crystal & symmetry & case & method & remark & result \\
\hline
Cs2UO4(100) surface & I4/mmm & 4.4 Å film & HSE06 & - & average nearest-neighbor distance 2.280 Å; distance between the top and bottom atomic planes of the slab 2.642 Å; minimum distance between any two atoms 1.870 Å \\
Y2RhSi2 & - & slab cut parallel to the (100) plane, about 13 Å thick (on the ordered crystal's own axes), with Sc for the outermost Y & PBEsol & - & average nearest-neighbor distance 2.624 Å; height difference Δz between the highest and lowest atoms 11.76 Å; nearest-neighbor distance between a substituted site and the rest of the film 2.786 Å \\
NbTe2 & P63/mmc & free-standing 2D crystal, 1 layer & r²SCAN+D3(BJ) & - & average nearest-neighbor distance 2.801 Å; height difference Δz between the highest and lowest atoms 3.655 Å; cell length a 3.677 Å \\
K2NiF6 & Fm-3m & (110) surface, 11.4 Å film & HSE06 & - & average nearest-neighbor distance 1.994 Å; distance between the top and bottom atomic planes of the slab 10.93 Å; minimum distance between any two atoms 1.757 Å \\
MgCd2Zn2Se5 & R3m & (11-20) surface, 8.3 Å film & HSE06 & - & average nearest-neighbor distance 2.494 Å; distance between the top and bottom atomic planes of the slab 7.008 Å; minimum distance between any two atoms 2.395 Å \\
ordered CdS0.2Te0.8(010) surface & Cm & 6.8 Å film & HSE06 & - & average nearest-neighbor distance 2.678 Å; distance between the top and bottom atomic planes of the slab 5.024 Å; minimum distance between any two atoms 2.476 Å \\
LiNi2Si & - & slab cut parallel to the (110) plane, about 10 Å thick, with Cu for the outermost Li & PBEsol & - & average nearest-neighbor distance 2.337 Å; height difference Δz between the highest and lowest atoms 8.026 Å; nearest-neighbor distance between a substituted site and the rest of the film 2.436 Å \\
Ir2NiO6(001) surface & P42/mnm & 13.9 Å film & PBEsol & - & average nearest-neighbor distance 1.876 Å; distance between the top and bottom atomic planes of the slab 13.74 Å; minimum distance between any two atoms 1.748 Å \\
CaNbO3(11-20) surface & R3c & 8.3 Å film & r2SCAN & - & average nearest-neighbor distance 2.022 Å; distance between the top and bottom atomic planes of the slab 7.500 Å; minimum distance between any two atoms 1.860 Å \\
Y2PtAs2(11-20) surface & P63mc & 8.5 Å film & PBEsol & - & average nearest-neighbor distance 2.678 Å; distance between the top and bottom atomic planes of the slab 6.846 Å; minimum distance between any two atoms 2.433 Å \\
ScTiCo2(110) surface & P4/mmm & 6.3 Å film & r2SCAN & doubtful & average nearest-neighbor distance 2.532 Å; distance between the top and bottom atomic planes of the slab 4.644 Å; minimum distance between any two atoms 2.437 Å \\
CaLa2O2(101) surface & I4/mmm & 12.0 Å film & r2SCAN & - & average nearest-neighbor distance 2.606 Å; distance between the top and bottom atomic planes of the slab 10.35 Å; minimum distance between any two atoms 2.260 Å \\
In2PbF4 & I4/mmm & free-standing 2D crystal, 2 layers & r²SCAN+rVV10 & - & average nearest-neighbor distance 2.461 Å; height difference Δz between the highest and lowest atoms 13.71 Å; average interlayer spacing 7.886 Å \\
Y2NiAs2(11-20) surface & P63/mmc & 4.0 Å film & r2SCAN & - & average nearest-neighbor distance 2.573 Å; distance between the top and bottom atomic planes of the slab 2.345 Å; minimum distance between any two atoms 2.387 Å \\
AlB2N2P(100) surface & I-4m2 & 4.5 Å film & r2SCAN & - & average nearest-neighbor distance 1.678 Å; distance between the top and bottom atomic planes of the slab 3.560 Å; minimum distance between any two atoms 1.505 Å \\
AuAg5(10-10) surface & P-62m & 4.3 Å film & r2SCAN & - & average nearest-neighbor distance 2.806 Å; distance between the top and bottom atomic planes of the slab 2.779 Å; minimum distance between any two atoms 2.774 Å \\
Mg6Ir2Ag & P-3m1 & (11-20) surface, 6.8 Å film & r2SCAN & - & average nearest-neighbor distance 2.658 Å; distance between the top and bottom atomic planes of the slab 5.037 Å; minimum distance between any two atoms 2.538 Å \\
SrCaO2 & P4/mmm & (110) surface, 7.4 Å film & HSE06 & - & average nearest-neighbor distance 2.419 Å; distance between the top and bottom atomic planes of the slab 5.117 Å; minimum distance between any two atoms 2.337 Å \\
Pd8AuZn2(001) surface & C2/m & 5.9 Å film & r2SCAN & - & average nearest-neighbor distance 2.628 Å; distance between the top and bottom atomic planes of the slab 5.252 Å; minimum distance between any two atoms 2.593 Å \\
La6AgIn5 & - & slab cut parallel to the (010) plane, about 8 Å thick ({110} on the underlying cubic axes), with Al for the outermost In & PBEsol & - & average nearest-neighbor distance 3.260 Å; height difference Δz between the highest and lowest atoms 5.379 Å; nearest-neighbor distance between a substituted site and the rest of the film 3.247 Å \\
HfTaGe(001) surface & P4/nmm & 14.8 Å film & r2SCAN & - & average nearest-neighbor distance 2.737 Å; distance between the top and bottom atomic planes of the slab 12.29 Å; minimum distance between any two atoms 2.711 Å \\
KIrS2(11-20) surface & R3m & 5.5 Å film & r2SCAN & - & average nearest-neighbor distance 2.503 Å; distance between the top and bottom atomic planes of the slab 4.863 Å; minimum distance between any two atoms 2.280 Å \\
Y2IrNi(110) surface & Fm-3m & 9.5 Å film & r2SCAN & - & average nearest-neighbor distance 2.796 Å; distance between the top and bottom atomic planes of the slab 7.323 Å; minimum distance between any two atoms 2.729 Å \\
LaIrRhSnP(100) surface & P4/nmm & 6.2 Å film & r2SCAN & - & average nearest-neighbor distance 2.580 Å; distance between the top and bottom atomic planes of the slab 4.739 Å; minimum distance between any two atoms 2.300 Å \\
CoAl2TeO8(010) surface & Cmmm & 9.5 Å film & r2SCAN & - & average nearest-neighbor distance 1.867 Å; distance between the top and bottom atomic planes of the slab 8.925 Å; minimum distance between any two atoms 1.834 Å \\
Au6In3Sb2 & P21/c & (001) surface, 4.9 Å film & PBEsol & - & average nearest-neighbor distance 2.700 Å; distance between the top and bottom atomic planes of the slab 3.552 Å; minimum distance between any two atoms 2.631 Å \\
BaIr2Sn2(100) surface & I4/mmm & 8.9 Å film & PBEsol & - & average nearest-neighbor distance 2.749 Å; distance between the top and bottom atomic planes of the slab 7.841 Å; minimum distance between any two atoms 2.591 Å \\
Sb2Te3 & P-3m1 & free-standing 2D crystal, 2 layers & r²SCAN+D3(BJ) & - & average nearest-neighbor distance 3.025 Å; height difference Δz between the highest and lowest atoms 17.97 Å; average interlayer spacing 10.60 Å \\
Mn3Cu4Ge2 & P-62m & (10-10) surface, 17.9 Å film & r2SCAN & - & average nearest-neighbor distance 2.499 Å; distance between the top and bottom atomic planes of the slab 16.43 Å; minimum distance between any two atoms 2.453 Å \\
Sc6Sb3AsSe2(010) surface & C2/m & 5.9 Å film & r2SCAN & - & average nearest-neighbor distance 2.736 Å; distance between the top and bottom atomic planes of the slab 4.552 Å; minimum distance between any two atoms 2.616 Å \\
IrGe4 & Ccce & (001) surface, 5.7 Å film & r2SCAN & - & average nearest-neighbor distance 2.429 Å; distance between the top and bottom atomic planes of the slab 3.954 Å; minimum distance between any two atoms 2.417 Å \\
Zr2TiO6(100) surface & P42/mnm & 9.5 Å film & HSE06 & - & average nearest-neighbor distance 1.928 Å; distance between the top and bottom atomic planes of the slab 9.282 Å; minimum distance between any two atoms 1.810 Å \\